Calculated properties

| Compound | Space group | System | Theory | Average lattice thermal conductivity at room temperature (PBEsol) [W/m-K] |
|---|---|---|---|---|
| 2H-LiTaSe2 | - | temperature: 300 | Boltzmann equation in PBEsol | 3.99 |
| calcite-type InBO3 | R-3c | temperature: 300 | Boltzmann equation in PBEsol | 14.73 |